First-principles data

When MoZn<sub>3</sub> (space group Pm-3m) is calculated with revTPSS, the density is 8.82 g/cm³ and the states at Fermi level is 0.23 per eV per atom.

We ran a photodiode's simulation (drift-diffusion, with HSE06's gap and AMSET on r2SCAN's bands) on HgCdS<sub>2</sub> (space group P3m1) and found that its bandwidth-efficiency product is 37.62 GHz, its saturation current density is 2730.9 A/cm² and its quantum efficiency at 580 nm is 99 %.

When corundum-type Mg<sub>4</sub>Ta<sub>2</sub>O<sub>9</sub> is calculated with harmonic phonons in HSE06 (as a correction to r2SCAN's), the root-mean-square displacement of O along one axis at 298 K by HSE06 is 0.071 Å and the mean frequency of O's phonons by HSE06 is 470 cm⁻¹.

We ran r2SCAN meta-GGA on Rh<sub>2</sub>Cu (space group P-3m1) and found that its bulk modulus is 235 GPa.